Computed values

DFT-r2SCAN run on TaIr₂B₂ [Cc, monoclinic] finished: density = 16.97 g/cc, cohesive energy (E_coh) = 7.46 eV atom⁻¹, D(EF) = 0.35 per eV per atom
r2SCAN+rVV10 run on Na₂Ti₂As₂N [I4/mmm, tetragonal] finished: density = 4.11 g/cc, energy relative to the most stable decomposition products = 48 meV/atom, cohesive energy (E_coh) = 4.37 eV atom⁻¹, D(EF) = 0.37 per eV per atom
r2SCAN+rVV10 run on ScHf2Ru3Si3 [Amm2] finished: density = 9.48 g/cc, energy relative to the most stable decomposition products = 0 meV/atom, cohesive energy (E_coh) = 6.79 eV atom⁻¹, D(EF) = 0.25 per eV per atom
DFT-r2SCAN run on Tl4ZnCl6 [R-3c] finished: density = 5.67 g/cc, energy relative to the most stable decomposition products = 34 meV/atom, cohesive energy (E_coh) = 2.83 eV atom⁻¹
DFT-r2SCAN run on HoScB₄ [Pbam, orthorhombic] finished: density = 6.21 g/cc, energy relative to the most stable decomposition products = 165 meV/atom, D(EF) = 0.28 per eV per atom
r2SCAN+D4 run on TeCl2 [P21/m] finished: density = 3.73 g/cc, energy relative to the most stable decomposition products = 100 meV/atom
r2SCAN+rVV10 run on RbAu₃Se₂ [P-3m1, trigonal] finished: density = 8.29 g/cc, energy relative to the most stable decomposition products = 24 meV/atom, cohesive energy (E_coh) = 3.38 eV atom⁻¹
r2SCAN+rVV10 run on MgSiTe₅ [I-4, tetragonal] finished: density = 5.12 g/cc, energy relative to the most stable decomposition products = 46 meV/atom, cohesive energy (E_coh) = 3.03 eV atom⁻¹
r2SCAN+rVV10 run on TlPb₂Bi [P4/mmm, tetragonal] finished: density = 11.21 g/cc, energy relative to the most stable decomposition products = 37 meV/atom, cohesive energy (E_coh) = 2.75 eV atom⁻¹, D(EF) = 0.48 per eV per atom
r2SCAN+D4 run on PNCl₂ (phosphonitrilic chloride) [Cmc2₁, orthorhombic] finished: density = 2.07 g/cc; vs experiment: PNCl2 (orthorhombic, Pnma): density = 1.98 g/cm³
DFT-r2SCAN run on Zr2MoO4(PO4)2 [Pbcn] finished: density = 3.29 g/cc, energy relative to the most stable decomposition products = -9 meV/atom, cohesive energy (E_coh) = 6.26 eV atom⁻¹
r2SCAN+rVV10 run on Sn₂SiSF₆ [P1, triclinic] finished: density = 4.16 g/cc, cohesive energy (E_coh) = 4.49 eV atom⁻¹
r2SCAN+rVV10 run on α-tantalum hemicarbide finished: density = 15.09 g/cc, energy relative to the most stable decomposition products = -124 meV/atom, cohesive energy (E_coh) = 8.84 eV atom⁻¹, D(EF) = 0.21 per eV per atom; vs experiment: density = 15.1 g/cm³ (298 K); Ta2C (hexagonal): cohesive energy = 8.58 eV per atom (atomization energy from thermochemical data at 298 K)
DFT-r2SCAN run on KCa₉ [R-3m, rhombohedral] finished: density = 1.47 g/cc, cohesive energy (E_coh) = 1.94 eV atom⁻¹
r2SCAN+rVV10 run on CsLiO [Cmce, orthorhombic] finished: density = 4.47 g/cc, energy relative to the most stable decomposition products = 25 meV/atom, cohesive energy (E_coh) = 3.32 eV atom⁻¹
DFT-PBE run on NaSiP [R3m] finished: density = 2.16 g/cc, energy relative to the most stable decomposition products = 92 meV/atom, cohesive energy (E_coh) = 3.31 eV atom⁻¹